Computed values

compound & space group & theory & result \\
\hline
BiAgSr$_{2}$S$_{4}$ & P2/m & r²SCAN+rVV10 & ΔE$_{f}$ -1.3 eV atom⁻¹ \\
InNi$_{3}$As & Pmmn & DFT (r2SCAN) & n(Ni 3d) per atom summed over filled states 8.9; band center ε_3d − E$_{F}$ of occupied Ni states -2.00 eV; n(In 5s) per atom summed over filled states 1.2; band center ε_5s − E$_{F}$ of occupied In states -6.03 eV; n(In 5p) per atom summed over filled states 2.2; band center ε_5p − E$_{F}$ of occupied In states -3.63 eV \\
Pd$_{3}$Eu & Pm$\bar{3}$m & DFT (r2SCAN) & n(Eu 5d) per atom summed over filled states 1.9; band center ε_5d − E$_{F}$ of occupied Eu states -2.67 eV; n(Eu 4f) per atom summed over filled states 6.6; band center ε_4f − E$_{F}$ of occupied Eu states -0.60 eV; n(Pd 4d) per atom summed over filled states 9.4; band center ε_4d − E$_{F}$ of occupied Pd states -2.28 eV \\
SnPt$_{14}$Pd & Amm2 & DFT (r2SCAN) & average QTAIM charge of Pd 0.01 e; average QTAIM charge of Pt -0.09 e; average QTAIM charge of Sn 1.23 e \\
HfRhKS$_{3}$ & P2$_{1}$/m & DFT (r2SCAN) & average Bader volume per K atom 20.6 Å^3; average Bader volume per Rh atom 17.3 Å^3; average Bader volume per Hf atom 12.2 Å^3; average Bader volume per S atom 27.5 Å^3 \\
HfMn2Al10 & Cmcm & DFT (r2SCAN) & absolute value of eQV_zz/h at the manganese nucleus 11.8 MHz; highest zero-field quadrupole resonance frequency of the Mn nuclei 3.39 MHz \\
In$_{3}$AgSr$_{2}$ & Cm & DFT (r2SCAN) & single-crystal elastic constant C44 27.5 GPa; single-crystal elastic constant C55 22.1 GPa; single-crystal elastic constant C66 28.3 GPa; single-crystal elastic constant C15 2.9 GPa; single-crystal elastic constant C25 6.0 GPa; single-crystal elastic constant C35 0.8 GPa \\
Mg$_{3}$Cs$_{2}$H$_{8}$ & C2/m & DFT (r2SCAN) & b-axis hole effective mass 0.73 m_e; m$_{h}$ at 8° to [001] 2.9 m_e; hole effective mass at 8° from the normal to the bc plane 7.0 m_e \\